Calculated properties

gaseous Er(iPr-guan)3, from the crystal with space group P-1, 2 formula units per primitive cell; rev-vdW-DF2; magnitude of the molecular dipole: 0.02 D; average Er-N bond distance: 2.355 Å
Mg/Hf co-substituted wurtzite GaN with cation-site fractions of 8.33% Mg and 8.33% Hf, stress-free, one quasi-random Ga40Mg4Hf4N48 cell, uniform polarization reversal through the layered hexagonal structure; r²SCAN+rVV10 (remark: this method missed its lab check; real films switch at far lower fields); intrinsic Ec from the steepest slope of the path (forward): 31.4 MV/cm; homogeneous-switching coercive field from the path's steepest slope, backward: 29.7 MV/cm
As in place of one Mo atom 2.4 Å below the Si-terminated Mo3Si(110) surface; BEEF-vdW on rescaled rev-vdW-DF2 geometries (remark: the same calculation in rev-vdW-DF2 missed its lab check on pure metals); reaction energy of As-for-Mo substitution by AsH3 gas, with 3/2 H2(g) and solid Mo as by-products: 1.20 eV; energy change on moving the impurity to this site from an equivalent site 4.1 Å below the surface: 0.09 eV
gas-phase dissociative electron attachment e⁻ + Te(SMe)2 → Te(SMe) + SMe⁻; PBE0-D3(BJ)//ωB97X-D3(BJ) (remark: not checked against measurements); 0 K thermochemical threshold energy: 0.43 eV
melt-quenched amorphous InGaZnO4 (quench rate 3 K/ps), Ga atom (bonded to 4 O; 2.78 Å from the defect) at an O vacancy holding one H (charge -1; as H on metal; the missing O was bonded to 3 In; nearest metals In at 1.9 Å, In at 1.9 Å, In at 2.0 Å, Zn at 2.9 Å and Ga at 3.5 Å); r²SCAN (remark: such values missed their lab check; a learned potential made the glass; metals trap two of the electrons, and in HSE06 such forms are almost never as stable as charge +1; includes a lasting rearrangement of the glass); NQCC C_Q for Ga-71: 16.1 MHz; EFG asymmetry parameter η: 0.55
V_O + F near the interface of a-Al2O3 on a-InGaZnO4, 1.2 Å into the amorphous Al2O3 from interface 1; HISS (remark: one site in one model; includes a wider rearrangement of the stack; not checked against measurements); energy released on binding a free F atom, with the defect in charge state +1 both before and after: 6.30 eV
perovskite cell of 8 SrTiO3 units with 5 of its titanium atoms replaced by hafnium, one quasi-random cell, stress-free, space group P1, pseudocubic axes a ≤ b ≤ c; LDA (remark: the same calculation in r2SCAN+rVV10 missed its lab check; the cell is polar, so this may be a frozen ferroelectric's response; omits the quantum motion that keeps real SrTiO3 non-polar); soft-mode frequency along the a axis: 224 cm-1; polar soft-mode frequency ωSM along b: 75 cm-1; soft phonon frequency for polarization along c: 71 cm-1; soft-mode fraction of the ionic dielectric tensor component ε_ion,aa: 0.16; relative contribution of the soft mode to the lattice dielectric constant along b: 0.08; relative contribution of the soft mode to the lattice dielectric constant along c: 0.14
gaseous HSO2, name: hydridodioxosulfur; ωB97M-V//ωB97X-D3(BJ); proportion of O 2p character in the extra electron's orbital in the optimised anion structure: 55 %; proportion of S 3p character in the extra electron's orbital in the optimised anion structure: 19 %; proportion of H 1s character in the extra electron's orbital in the optimised anion structure: 12 %; proportion of S 3s character in the extra electron's orbital in the optimised anion structure: 8 %; added-electron orbital character not attributable to occupied free-atom shells (geometry-optimized anion): 5 %; root-mean-square orbital radius r_rms of the excess electron (relaxed anion): 1.6 Å
slab of orthorhombic Hf0.5Zr0.5O2 between the (001) faces of two tungsten electrodes, Hf atom (bonded to 6 O at 2.07 to 2.25 Å; 2.6 Å into the orthorhombic Hf0.5Zr0.5O2 from the electrode's outer plane that the polarization points towards) in a stack; r²SCAN ΔSCF (remark: atoms' shifts narrowly missed their lab check; one small model of the interface; a final state screened by an electron from the metal, up to 1 eV under the poorly screened one; the oxide's binding energies are probably too high); Hf 4f BE shift vs. HfF4(g) (solid from EF, gas from E_vac): -8.93 eV
orthorhombic HfSi2 in Cmcm, missing Si atom, site of multiplicity 4 and symmetry m2m, lowest such form found; RPBE + dilute-defect thermodynamics with r²SCAN vibrations (remark: the same calculation in r2SCAN missed its lab check on diffusion in compounds); base-10 logarithm of the equilibrium number of defects per lattice site at 400 °C in the stoichiometric compound: -4.7; log10 of the equilibrium defect concentration per lattice site at 400 °C with 0.2 at.% excess Hf: -2.2; log10 of the equilibrium defect concentration per lattice site at 400 °C with 0.2 at.% excess Si: -6.0
C5H6(ad) → C5H5(ad) + H(ad) on the (111) facet of Rh; harmonic transition-state theory on RPBE//rev-vdW-DF2; log10 kf(200 °C) in s⁻¹: 10.3; log10 kf(300 °C) in s⁻¹: 10.9; log10 kf(400 °C) in s⁻¹: 11.2; log10 of the site-normalized backward rate constant in s⁻¹ at unit coverages, 300 °C: 5.3; reactive sticking coefficient at 300 °C (log10): -0.6
β polymorph of Ga2O3 (C2/m) with 6.3×10²⁰ indium atoms per cm³ in place of 1.67% of its gallium atoms, periodic array of neutral dopants, site beside 6 O, at the undoped r2SCAN lattice, no spin-orbit coupling; LAK on r²SCAN geometries (remark: not checked against measurements); folding-corrected conduction band slope dE/dk relative to the undoped band's, at the energy one electron per dopant would fill up to: 1; unfolded conduction band (CB) weight at the Fermi level for an electron density equal to the dopant density: 100 %; In-projected weight of the conduction band at the EF expected for one electron per dopant: 1.4 %; projected weight of the undoped conduction band on the atom to be replaced, at the level one electron per dopant would reach: 0.9 %